Computed values

At the r²SCAN-D4//ωB97X-D3(BJ) level, the appearance of O⁺ from gaseous AsO(OH) under electron impact (co-products: As(OH) + 2 e⁻) (remark: not checked against measurements) shows an E$_{th}$ (thermochemical, 0 K) of 19.30 eV.
According to r²SCAN-D4//ωB97X-D3(BJ), the gas-phase dissociative electron attachment e⁻ + SiHMeCl → SiHMe + Cl⁻ (remark: not checked against measurements) has an E$_{th}$ (thermochemical, 0 K) of 0.52 eV.
According to B2GP-PLYP-D3(BJ)//ωB97X-D3(BJ), the gas-phase dissociative ionization e⁻ + Rh(C5Me5)(CO)2 → Rh(CO)2 + C5Me5⁺ + 2 e⁻ (remark: not checked against measurements) has an E$_{th}$ (thermochemical, 0 K) of 10.90 eV.
According to r²SCAN-D4//ωB97X-D3(BJ), the appearance of H⁺ from gaseous NbH$_3$ under electron impact (co-products: NbH$_2$ + 2 e⁻) (remark: not checked against measurements; a structure keeps a stray imaginary mode) has an E$_{th}$ (thermochemical, 0 K) of 16.28 eV.
At the ωB97M-V//ωB97X-D3(BJ) level, the gas-phase dissociative electron attachment e⁻ + tmeda → (CH3)2NCHCH2N(CH3)2⁻ + H (parent molecule: tetramethylethylenediamine) (remark: not checked against measurements) shows an E$_{th}$ (thermochemical, 0 K) of 3.81 eV.
At the PBE0-D3(BJ)//ωB97X-D3(BJ) level, the gas-phase dissociative electron attachment e⁻ + GaCl2(NHtBu) → GaCl2 + NHtBu⁻ (remark: not checked against measurements) shows an E$_{th}$ (thermochemical, 0 K) of 2.71 eV.
At the r²SCAN-D4//ωB97X-D3(BJ) level, the appearance of Cl⁺ from gaseous AlHCl$_2$ under electron impact (co-products: AlHCl + 2 e⁻) (remark: not checked against measurements) shows an E$_{th}$ (thermochemical, 0 K) of 18.00 eV.
At the ωB97M-V//ωB97X-D3(BJ) level, the gas-phase ion-pair formation e⁻ + Mo(NtBu)2Br → Mo(NtBu)2⁺ + Br⁻ + e⁻ (remark: not checked against measurements) shows an E$_{th}$ (thermochemical, 0 K) of 7.10 eV.
According to CCSD(T)//ωB97X-D3(BJ), the appearance of F⁺ from gaseous HfOF under electron impact (co-products: HfO + 2 e⁻) (remark: not checked against measurements) has an E$_{th}$ (thermochemical, 0 K) of 23.03 eV.
According to r²SCAN-D4//ωB97X-D3(BJ), the gas-phase electron-impact dissociative ionization e + TaHCl$_4$ → TaCl$_4$⁺ + H + 2e (remark: not checked against measurements) has an E$_{th}$ (thermochemical, 0 K) of 9.51 eV.
According to PBE0-D3(BJ)//ωB97X-D3(BJ), the gas-phase electron-impact dissociative ionization SO(OH)$_2$ + e⁻ → OH⁺ + SO(OH) + 2e⁻ (parent molecule: sulfurous acid) (remark: not checked against measurements) has an E$_{th}$ (thermochemical, 0 K) of 15.98 eV.
At the B2GP-PLYP-D3(BJ)//ωB97X-D3(BJ) level, the gas-phase dissociative ionization e⁻ + Hf(NMe2)3(OEt) → Hf(NMe2)3 + OEt⁺ (rearranged) + 2 e⁻ (remark: not checked against measurements) shows an E$_{th}$ (thermochemical, 0 K) of 11.65 eV.
At the ωB97M-V//ωB97X-D3(BJ) level, the formation of the ZrHF$_2$⁺/H⁻ ion pair in electron collisions with free ZrH$_2$F$_2$ molecules (remark: not checked against measurements) shows an E$_{th}$ (thermochemical, 0 K) of 10.08 eV.
According to PBE0-D3(BJ)//ωB97X-D3(BJ), the gas-phase dissociative ionization e⁻ + SiMe(OH)3 → SiMe(OH)2⁺ + OH + 2 e⁻ (remark: not checked against measurements) has an E$_{th}$ (thermochemical, 0 K) of 11.96 eV.
According to r²SCAN-D4//ωB97X-D3(BJ), the gas-phase dissociative electron attachment e⁻ + Ga(CH2tBu)Cl2 → GaCl2 + CH2tBu⁻ (remark: not checked against measurements) has an E$_{th}$ (thermochemical, 0 K) of 2.94 eV.
At the CCSD(T)//ωB97X-D3(BJ) level, the appearance of F⁺ from gaseous WF$_3$Cl$_3$ under electron impact (co-products: WF$_2$Cl$_3$ + 2 e⁻) (remark: not checked against measurements; some of this molecule's thresholds have a large triples correction) shows an E$_{th}$ (thermochemical, 0 K) of 21.38 eV.
At the ωB97M-V//ωB97X-D3(BJ) level, the gas-phase DEA reaction SiHCl$_3$ + e⁻ → SiCl$_3$ + H⁻ (remark: not checked against measurements) shows an E$_{th}$ (thermochemical, 0 K) of 3.16 eV.
At the CCSD(T)//ωB97X-D3(BJ) level, the gas-phase dissociative electron attachment e⁻ + tmeda → (CH3)2NCH2CH2N(CH2)CH3 + H⁻ (parent molecule: tetramethylethylenediamine) (remark: not checked against measurements) shows an E$_{th}$ (thermochemical, 0 K) of 3.18 eV.
According to PBE0-D3(BJ)//ωB97X-D3(BJ), the gas-phase dissociative electron attachment e⁻ + Si(nBu)Cl3 → SiCl3 + nBu⁻ (remark: not checked against measurements) has an E$_{th}$ (thermochemical, 0 K) of 3.91 eV.
At the r²SCAN-D4//ωB97X-D3(BJ) level, the gas-phase dissociative electron attachment e⁻ + HNEtMe → CH3NHCHCH3⁻ + H (parent molecule: ethylmethylamine) (remark: not checked against measurements) shows an E$_{th}$ (thermochemical, 0 K) of 4.15 eV.
At the ωB97M-V//ωB97X-D3(BJ) level, the gas-phase dissociative ionization e⁻ + ScCl2(SMe) → ScCl(SMe) + Cl⁺ + 2 e⁻ (remark: not checked against measurements) shows an E$_{th}$ (thermochemical, 0 K) of 18.22 eV.
According to PBE0-D3(BJ)//ωB97X-D3(BJ), the gas-phase dissociative electron attachment e⁻ + InMe(NiPr2) → InMe⁻ + NiPr2 (remark: not checked against measurements) has an E$_{th}$ (thermochemical, 0 K) of 0.78 eV.
At the B2GP-PLYP-D3(BJ)//ωB97X-D3(BJ) level, the gas-phase dissociative ionization e⁻ + SnCl3(StBu) → SnCl2(StBu)⁺ + Cl + 2 e⁻ (remark: not checked against measurements) shows an E$_{th}$ (thermochemical, 0 K) of 11.08 eV.
According to ωB97M-V//ωB97X-D3(BJ), the gas-phase dissociative ionization e⁻ + OEt → HCHO⁺ + CH3 + 2 e⁻ (parent molecule: ethoxyl radical) (remark: not checked against measurements; a structure keeps a stray imaginary mode) has an E$_{th}$ (thermochemical, 0 K) of 11.35 eV.